We ran HSE06 ΔSCF on r²SCAN+rVV10 geometries on a Si atom (bonded to 3 C and Cl) of intact adsorbed SiMe3Cl on bare monoclinic HfO2(-111) (coverage 0.76 per nm²) (remark: its lab check passed, but had no case like this; at best metastable, as a reacted form is lower) and found that its core-level Si 2p3/2 binding energy (from the vacuum level of the adsorbate-free surface, calibrated to one measured line) is 106.91 eV.
When Si(111), with one CH3 on each top Si atom is calculated with r²SCAN ΔSCF on r²SCAN+rVV10 geometries, the core-level Si 2p3/2 binding energy (interior line, about 5 Å deep, from the vacuum level, calibrated to one measured line) is 103.05 eV.
When a surface Si atom (bonded to 2 O and C, and to O of the adsorbate; 1.8 Å below the adsorbate-free surface's top heavy atom) beside reacted MeCHO (turned into C3H7O (with CH3 from the slab, on Si)) on CH$_{3}$-functionalized a-SiO$_{2}$ with 4.1 Si-CH$_{3}$ sites per nm² (coverage 0.69 per nm²) is calculated with r²SCAN ΔSCF on r²SCAN+rVV10 geometries (remark: its lab check passed, but had no case like this; one small patch, and a learned potential made the glass; other products may be lower), the core-level Si 2p3/2 binding energy (from the vacuum level of the adsorbate-free surface, calibrated to one measured line) is 107.01 eV, the core-level Si 2p3/2 binding-energy shift (relative to the substrate's own line) is -1.08 eV, the initial-state part of the Si 2p3/2 shift (relative to the substrate's own line) is -0.97 eV and the final-state (screening) part of the Si 2p3/2 shift (relative to the substrate's own line) is -0.11 eV.
We ran RPBE ΔSCF on r²SCAN+rVV10 geometries on a surface Si atom (bonded to 2 Co and Si, and to F and C of the adsorbate; 0.3 Å above the adsorbate-free surface's top heavy atom) beside reacted CF (split into C (on Si) and F (on Si)) on bare CoSi$_{2}$(111) slab whose topmost trilayer is Si–Co–Si (coverage 0.91 per nm²) (remark: its lab check passed, but had no case like this; other products may be lower) and found that its core-level Si 2p3/2 binding energy (from the Fermi level, calibrated to one measured line) is 100.08 eV and its core-level Si 2p3/2 binding-energy shift (relative to the substrate's own line) is 0.58 eV.
We ran PBEsol ΔSCF on r²SCAN+rVV10 geometries on a Si atom (in C2H9N2Si; bonded to H and 2 N, and to N of the surface) of the adsorbed product of the step N-SiH(NMe2)2* + NH3 → N-SiH(NH2)(NMe2)* + HNMe2 (earlier: SiH(NMe2)3 binds at N-H and loses NMe2 as HNMe2) on β-Si3N4(0001) with 6.0 NH2 and 6.0 NH per nm² (coverage 0.67 per nm²) (remark: its lab check passed, but had no case like this; the product may have lower forms) and found that its core-level Si 2p3/2 binding energy (from the vacuum level of the adsorbate-free surface, calibrated to one measured line) is 104.99 eV and its core-level Si 2p3/2 binding-energy shift (relative to the substrate's own line) is 0.44 eV.
We ran r²SCAN ΔSCF on r²SCAN+rVV10 geometries on a surface Si atom (bonded to 4 Ni, and to O of the adsorbate; 0.1 Å above the adsorbate-free surface's top heavy atom) beside reacted NO (split into N (on Ni and Si) and O (on Si)) on clean (010)-oriented NiSi surface (Pnma convention, b shorter than a and c) (coverage 0.89 per nm²) (remark: its lab check passed, but had no case like this; the thin slab distorts; the surface is metastable, as it has a lower form; other products may be lower) and found that its core-level Si 2p3/2 binding energy (from the Fermi level, calibrated to one measured line) is 99.80 eV, its core-level Si 2p3/2 binding-energy shift (relative to the substrate's own line) is 0.24 eV, its initial-state part of the Si 2p3/2 shift (relative to the substrate's own line) is 0.18 eV and its final-state (screening) part of the Si 2p3/2 shift (relative to the substrate's own line) is 0.06 eV.